Calculations on Cu$_{2}$HgGeTeS$_{3}$ (space group #8) (temperature: 300) with Boltzmann equation in r2SCAN yield a mean κ$_{lat}$ at T = 300 K obtained by solving the phonon Boltzmann equation with r2SCAN force constants of 1.22 W/m·K, a κ$_{lat}$ along the lowest-conductivity axis (T = 300 K, BTE, r²SCAN) of 0.96 W/m·K, an anisotropy factor κ$_{lat}$(max)/κ$_{lat}$(min) at T = 300 K from the BTE with the r2SCAN meta-GGA of 1.41, an average phonon linewidth-to-frequency ratio at 300 K from the Boltzmann transport equation with r2SCAN of 4.18 % and a ratio of coherence conductivity κ$_{c}$ to total lattice thermal conductivity κ$_{L}$ at 300 K (BTE with the r2SCAN functional) of 8.05 %. Calculations on Ga4GeSb2Te (space group I-4) (temperature: 300) with Boltzmann equation in r2SCAN+rVV10 yield a mean κ$_{lat}$ at T = 300 K obtained by solving the phonon Boltzmann equation with r2SCAN force constants of 13.36 W/m·K, a κ$_{lat}$ along the lowest-conductivity axis (T = 300 K, BTE, r²SCAN) of 12.01 W/m·K, an anisotropy factor κ$_{lat}$(max)/κ$_{lat}$(min) at T = 300 K from the BTE with the r2SCAN meta-GGA of 1.17, an average phonon linewidth-to-frequency ratio at 300 K from the Boltzmann transport equation with r2SCAN of 0.75 % and a ratio of coherence conductivity κ$_{c}$ to total lattice thermal conductivity κ$_{L}$ at 300 K (BTE with the r2SCAN functional) of 0.65 %. Calculations on HgCd$_{2}$O$_{3}$ (space group #12) (temperature: 300) with Boltzmann equation in r2SCAN yield a mean κ$_{lat}$ at T = 300 K obtained by solving the phonon Boltzmann equation with r2SCAN force constants of 5.96 W/m·K, a κ$_{lat}$ along the lowest-conductivity axis (T = 300 K, BTE, r²SCAN) of 4.58 W/m·K, an anisotropy factor κ$_{lat}$(max)/κ$_{lat}$(min) at T = 300 K from the BTE with the r2SCAN meta-GGA of 1.75, a mean relative phonon linewidth at 300 K (r2SCAN) of 4.2 % and a proportion of the phonon thermal conductivity due to interband tunnelling at 300 K in r2SCAN of 4.48 %. With Boltzmann equation in r2SCAN, we obtain for Sc$_{3}$AsTe$_{3}$ (space group #11) (temperature: 300) (remark: without scattering by electrons) a mean κ$_{lat}$ at T = 300 K obtained by solving the phonon Boltzmann equation with r2SCAN force constants of 3.41 W/m·K, a κ$_{lat}$ along the lowest-conductivity axis (T = 300 K, r²SCAN) of 2.09 W/m·K and a ratio of the largest to the smallest principal lattice thermal conductivity at 300 K calculated with r2SCAN of 2.44. Calculations on Bi$_{8}$Se$_{3}$ (space group #166) with Boltzmann equation in r2SCAN+rVV10 (remark: without scattering by electrons; metallic, and in good metals electrons carry most of the heat; the lattice part leaves out scattering by electrons, so may be too high) yield a mean κ$_{lat}$ at T = 300 K obtained by solving the phonon Boltzmann equation with r2SCAN force constants of 1.32 W/m·K. Calculations on Hf$_{3}$SnO$_{8}$ (space group #1) (temperature: 300) with Boltzmann equation in r2SCAN yield a mean κ$_{lat}$ at T = 300 K obtained by solving the phonon Boltzmann equation with r2SCAN force constants of 7.06 W/m·K, a κ$_{lat}$ along the lowest-conductivity axis (T = 300 K, BTE, r²SCAN) of 6.08 W/m·K, an anisotropy factor κ$_{lat}$(max)/κ$_{lat}$(min) at T = 300 K from the BTE with the r2SCAN meta-GGA of 1.26, a mean relative phonon linewidth at 300 K (r2SCAN) of 1.7 % and a proportion of the phonon thermal conductivity due to interband tunnelling at 300 K in r2SCAN of 4.55 %. With Boltzmann equation in r2SCAN, we obtain for AgCu$_{2}$AsTe$_{4}$ (space group #82) (temperature: 300) (remark: without scattering by electrons; metallic, and in good metals electrons carry most of the heat; the lattice part leaves out scattering by electrons, so may be too high) a mean κ$_{lat}$ at T = 300 K obtained by solving the phonon Boltzmann equation with r2SCAN force constants of 2.29 W/m·K, a κ$_{lat}$ along the lowest-conductivity axis (T = 300 K, r²SCAN) of 2.01 W/m·K and a ratio of the largest to the smallest principal lattice thermal conductivity at 300 K calculated with r2SCAN of 1.21. Calculations on Mg$_{3}$Al$_{2}$Se$_{6}$ (space group #166) (temperature: 300) with Boltzmann equation in r2SCAN+rVV10 yield a mean κ$_{lat}$ at T = 300 K obtained by solving the phonon Boltzmann equation with r2SCAN force constants of 4.97 W/m·K, an average phonon linewidth-to-frequency ratio at 300 K from the Boltzmann transport equation with r2SCAN of 2.04 % and a ratio of coherence conductivity κ$_{c}$ to total lattice thermal conductivity κ$_{L}$ at 300 K (BTE with the r2SCAN functional) of 3.40 %. With Boltzmann equation in r2SCAN, we obtain for Zn$_{4}$TeSe$_{3}$ (space group #121) (temperature: 300) a mean κ$_{lat}$ at T = 300 K obtained by solving the phonon Boltzmann equation with r2SCAN force constants of 12.67 W/m·K, a κ$_{lat}$ along the lowest-conductivity axis (T = 300 K, r²SCAN) of 12.5 W/m·K, an anisotropy factor κ$_{lat}$(max)/κ$_{lat}$(min) at T = 300 K from the BTE with the r2SCAN meta-GGA of 1.02, an average phonon linewidth-to-frequency ratio at 300 K from the Boltzmann transport equation with r2SCAN of 0.96 % and a ratio of coherence conductivity κ$_{c}$ to total lattice thermal conductivity κ$_{L}$ at 300 K (BTE with the r2SCAN functional) of 1.25 %. Calculations on Ga$_{4}$GeSb$_{2}$Se (space group #82) (temperature: 300) with Boltzmann equation in r2SCAN yield a mean κ$_{lat}$ at T = 300 K obtained by solving the phonon Boltzmann equation with r2SCAN force constants of 10.07 W/m·K, a κ$_{lat}$ along the lowest-conductivity axis (T = 300 K, BTE, r²SCAN) of 8.91 W/m·K, an anisotropy factor κ$_{lat}$(max)/κ$_{lat}$(min) at T = 300 K from the BTE with the r2SCAN meta-GGA of 1.20, an average phonon linewidth-to-frequency ratio at 300 K from the Boltzmann transport equation with r2SCAN of 0.92 % and a ratio of coherence conductivity κ$_{c}$ to total lattice thermal conductivity κ$_{L}$ at 300 K (BTE with the r2SCAN functional) of 0.89 %. Calculations on CuMgInTe$_{3}$ (space group #20) (temperature: 300) with Boltzmann equation in r2SCAN+rVV10 yield a mean κ$_{lat}$ at T = 300 K obtained by solving the phonon Boltzmann equation with r2SCAN force constants of 6.40 W/m·K, a κ$_{lat}$ along the lowest-conductivity axis (T = 300 K, r2SCAN+rVV10) of 5.06 W/m·K, a κ$_{L}$,max/κ$_{L}$,min (r2SCAN+vdW, 300 K) of 1.4, a mean fractional phonon linewidth ⟨Γ/ω⟩ at T = 300 K from vdW-corrected r²SCAN of 1.4 % and a ratio of coherence conductivity κ$_{c}$ to total lattice thermal conductivity κ$_{L}$ at 300 K (BTE with the r2SCAN functional) of 1.68 %. In experiments on HfO2 (monoclinic, P21/c), the thermal conductivity is 1.14 W/(m K). Calculations on hafnium oxide (space group #29) (temperature: 300, grain: 1) with Boltzmann equation in r2SCAN yield a mean κ$_{lat}$ at T = 300 K obtained by solving the phonon Boltzmann equation with r2SCAN force constants of 11.02 W/m·K, a κ$_{lat}$ along the lowest-conductivity axis (T = 300 K, BTE, r²SCAN) of 10.27 W/m·K, an anisotropy factor κ$_{lat}$(max)/κ$_{lat}$(min) at T = 300 K from the BTE with the r2SCAN meta-GGA of 1.20, an average phonon linewidth-to-frequency ratio at 300 K from the Boltzmann transport equation with r2SCAN of 1.66 %, a ratio of coherence conductivity κ$_{c}$ to total lattice thermal conductivity κ$_{L}$ at 300 K (BTE with the r2SCAN functional) of 3.39 % and a direction-averaged κ$_{L}$ (r2SCAN, phonon BTE, 300 K, grain size 1 nm) of 1.45 W/m·K. Calculations on Ag$_{2}$CdSiS$_{4}$ (space group #82) (temperature: 300) with Boltzmann equation in r2SCAN yield a mean κ$_{lat}$ at T = 300 K obtained by solving the phonon Boltzmann equation with r2SCAN force constants of 0.51 W/m·K, a κ$_{lat}$ along the lowest-conductivity axis (T = 300 K, BTE, r²SCAN) of 0.43 W/m·K, an anisotropy factor κ$_{lat}$(max)/κ$_{lat}$(min) at T = 300 K from the BTE with the r2SCAN meta-GGA of 1.26, a mean relative phonon linewidth at 300 K (r2SCAN) of 5.9 % and a proportion of the phonon thermal conductivity due to interband tunnelling at 300 K in r2SCAN of 27.64 %. With Boltzmann equation in r2SCAN+rVV10, we obtain for Mg3TeSe2 (space group Cmc21) (temperature: 300) a mean κ$_{lat}$ at T = 300 K obtained by solving the phonon Boltzmann equation with r2SCAN force constants of 8.89 W/m·K, a κ$_{lat}$ along the lowest-conductivity axis (T = 300 K, BTE, r²SCAN) of 7.88 W/m·K, an anisotropy factor κ$_{lat}$(max)/κ$_{lat}$(min) at T = 300 K from the BTE with the r2SCAN meta-GGA of 1.31, an average phonon linewidth-to-frequency ratio at 300 K from the Boltzmann transport equation with r2SCAN of 0.82 % and a ratio of coherence conductivity κ$_{c}$ to total lattice thermal conductivity κ$_{L}$ at 300 K (BTE with the r2SCAN functional) of 1.13 %. Calculations on Ni$_{2}$SbTe (space group #187) (temperature: 300) with Boltzmann equation in r2SCAN (remark: without scattering by electrons; metallic, and in good metals electrons carry most of the heat; the lattice part leaves out scattering by electrons, so may be too high) yield a mean κ$_{lat}$ at T = 300 K obtained by solving the phonon Boltzmann equation with r2SCAN force constants of 3.55 W/m·K, a κ$_{lat}$ along the lowest-conductivity axis (T = 300 K, BTE, r²SCAN) of 3.40 W/m·K and an anisotropy factor κ$_{lat}$(max)/κ$_{lat}$(min) at T = 300 K from the BTE with the r2SCAN meta-GGA of 1.07. With Boltzmann equation in r2SCAN, we obtain for Cu2ZnSiSe2S2 (space group P1) (temperature: 300) a mean κ$_{lat}$ at T = 300 K obtained by solving the phonon Boltzmann equation with r2SCAN force constants of 5.01 W/m·K, a κ$_{lat}$ along the lowest-conductivity axis (T = 300 K, r²SCAN) of 4.86 W/m·K, a ratio of the largest to the smallest principal lattice thermal conductivity at 300 K calculated with r2SCAN of 1.09, a mean relative phonon linewidth at 300 K (r2SCAN) of 2.5 % and a ratio of coherence conductivity κ$_{c}$ to total lattice thermal conductivity κ$_{L}$ at 300 K (BTE with the r2SCAN functional) of 1.93 %. With Boltzmann equation in r2SCAN, we obtain for ZnBeTe$_{2}$ (space group #122) (temperature: 300) a mean κ$_{lat}$ at T = 300 K obtained by solving the phonon Boltzmann equation with r2SCAN force constants of 15.87 W/m·K, a κ$_{lat}$ along the lowest-conductivity axis (T = 300 K, BTE, r²SCAN) of 15.08 W/m·K, an anisotropy factor κ$_{lat}$(max)/κ$_{lat}$(min) at T = 300 K from the BTE with the r2SCAN meta-GGA of 1.08, a mean relative phonon linewidth at 300 K (r2SCAN) of 0.5 % and a ratio of coherence conductivity κ$_{c}$ to total lattice thermal conductivity κ$_{L}$ at 300 K (BTE with the r2SCAN functional) of 0.93 %. Calculations on Mg2NiTa2O8 (space group C2/m) (temperature: 300, grain: 50) with Boltzmann equation in r2SCAN (remark: without scattering by spins) yield a mean κ$_{lat}$ at T = 300 K obtained by solving the phonon Boltzmann equation with r2SCAN force constants of 10.63 W/m·K, a κ$_{lat}$ along the lowest-conductivity axis (T = 300 K, BTE, r²SCAN) of 3.95 W/m·K, an anisotropy factor κ$_{lat}$(max)/κ$_{lat}$(min) at T = 300 K from the BTE with the r2SCAN meta-GGA of 4.65 and a r²SCAN κ$_{l}$,avg at T = 300 K and grain size d = 50 nm of 5.6 W/m·K. With Boltzmann equation in r2SCAN, we obtain for Sr3Ag2O5 (space group I-4m2) (temperature: 300) (remark: without scattering by electrons; metallic, and in good metals electrons carry most of the heat; the lattice part leaves out scattering by electrons, so may be too high) a mean κ$_{lat}$ at T = 300 K obtained by solving the phonon Boltzmann equation with r2SCAN force constants of 3.22 W/m·K, a κ$_{lat}$ along the lowest-conductivity axis (T = 300 K, r²SCAN) of 1.47 W/m·K and an anisotropy factor κ$_{lat}$(max)/κ$_{lat}$(min) at T = 300 K from the BTE with the r2SCAN meta-GGA of 2.77. As measured, ZrO2 (P42/nmc) has a thermal conductivity of 2.5 W/(m K) (tetragonal, ceramic, 293 K, Y2O3-stabilised (Y-TZP)). With Boltzmann equation in r2SCAN, we obtain for zirconia (space group #137) (temperature: 300) a mean κ$_{lat}$ at T = 300 K obtained by solving the phonon Boltzmann equation with r2SCAN force constants of 5.44 W/m·K, a κ$_{lat}$ along the lowest-conductivity axis (T = 300 K, BTE, r²SCAN) of 4.28 W/m·K, an anisotropy factor κ$_{lat}$(max)/κ$_{lat}$(min) at T = 300 K from the BTE with the r2SCAN meta-GGA of 1.41, a mean relative phonon linewidth at 300 K (r2SCAN) of 5.1 % and a ratio of coherence conductivity κ$_{c}$ to total lattice thermal conductivity κ$_{L}$ at 300 K (BTE with the r2SCAN functional) of 8.77 %. With Boltzmann equation in r2SCAN+rVV10, we obtain for Mg$_{2}$CdZn$_{2}$Te$_{5}$ (space group #5) (temperature: 300) a mean κ$_{lat}$ at T = 300 K obtained by solving the phonon Boltzmann equation with r2SCAN force constants of 5.97 W/m·K, a κ$_{lat}$ along the lowest-conductivity axis (T = 300 K, BTE, r²SCAN) of 5.76 W/m·K, an anisotropy factor κ$_{lat}$(max)/κ$_{lat}$(min) at T = 300 K from the BTE with the r2SCAN meta-GGA of 1.08, an average phonon linewidth-to-frequency ratio at 300 K from the Boltzmann transport equation with r2SCAN of 1.14 % and a ratio of coherence conductivity κ$_{c}$ to total lattice thermal conductivity κ$_{L}$ at 300 K (BTE with the r2SCAN functional) of 1.24 %.